Calculated properties

| crystal | space group | case | theory | remark | result |
|---|---|---|---|---|---|
| AgHgPSe4 | Pc | - | B3PW91 | - | calculated band gap 2.12 eV |
| WV₂HfO₁₀ | P4 | - | PBEsol+U | - | calculated band gap 1.35 eV |
| L12 Ni₃Ge | - | [111] axis strained uniaxially by -0.8% | PET-OMat-S (machine-learned potential) | - | energy relative to the unstrained cell 0.610 meV/atom; uniaxial stress, positive in tension -2.187 GPa |
| ordered Ga₀.₅Al₀.₅P₀.₅As₀.₅ | R3m | - | MS2 | doubtful: it includes the strain energy of another functional's geometry | energy of formation -0.51 eV per atom |
| Al₂In₃Hf₃ | P-62m | - | DFT-HSE06 | - | elastic constant C33 180.6 GPa; elastic constant C44 100.4 GPa; Poisson's ratio (Hill average) 0.240; longitudinal speed of sound in a polycrystal 4.393 km/s; transverse speed of sound in a polycrystal 2.569 km/s; elastic Debye temperature 309.4 K |
| AgCaP | P6₃/mmc | - | PBEsol+D3(BJ) | doubtful: the gap is so narrow that the bands may be crossed or inverted | calculated smallest direct gap 0.300 eV |
| Cu4Zn2SiGeS8 | Pm | on the lattice of Cu4Cd2SiGeS8 | SevenNet-l3i5 (machine-learned potential) | - | lowest optical phonon at the zone centre (negative if imaginary) 59.62 cm⁻¹ |
| CuAu₄ | I4/mmm | - | EAM (force field) | - | bulk modulus 154 GPa |
| KGeO₃ | P4mm | - | DFT-PBEsol | without LO-TO splitting | top optical phonon 752 cm⁻¹ |
| ordered Ba₀.₂₅Ca₀.₇₅Te | P4/mmm | - | DFT-r2SCAN | - | volume 35.8 Å³ per atom |
| BaB₂GeO₆ | R-3 | ε = +1.5% along [0001], all other strain components zero | DFT-PBEsol | - | lowest optical phonon at the zone centre (negative if imaginary) 95.34 cm⁻¹; mean electronic relative permittivity 3.342; long-wavelength refractive index (mean over directions) 1.828; birefringence (extraordinary less ordinary index) -0.106 |
| CdZr₂Mg₂ | I4/mmm | - | rMS-RPBEl | - | density of states within about 0.2 eV of the Fermi level 0.888 states/eV per atom |